Simulation summary

compound & system & theory & remark & (0/-2) charge transition level above the VBM of 4H-SiC [eV] \\
\hline
O interstitial at SiO$_{2}$/4H-SiC interfaces on the two polar faces & 4.9 Å into the 4H-SiC from interface 2, the C face, (000-1), of 4H-SiC against SiO2, bonded to 1 C + 2 Si at charge +2, bonded to 3 Si at charge -2 & TASK & one site in one model; the same calculation in HSE06 missed its lab check & 2.48 \\